## amorphous InGaZnO4 with 6.9 OH per nm², reaction O-H* + O-AlCl2* → (O)2AlCl* + HCl (later ligand exchange; following O-H* + AlCl3 → O-AlCl2* + HCl; the grafted Al is bonded to one O and one OH of the surface), 1.16 nm² cell
ωB97M-V//r2SCAN+rVV10 results
remark: r2SCAN+rVV10 missed its lab check on barriers; may be largely strain; one patch of a glass that a learned potential made; the products lie above the transition state; the saddle covers only part of the step
activation barrier: 1.04 eV

## clean Si(001) 2×1, reaction SiH2Cl2(g) → SiHCl2* + H* (dissociative adsorption) at facing atoms of two dimer rows (bare Si and bare Si), 2.36 nm² supercell
r2SCAN+rVV10 results
remark: this method missed its lab check on barriers; a state with two lone dangling bonds may have a lower, spin-polarized form
activation barrier (from the adsorbed state): 0.07 eV
transition-state energy (relative to the separated reactants): -0.33 eV
reverse barrier: 1.86 eV
overall barrier (largest rise from any state to a later one): 0.07 eV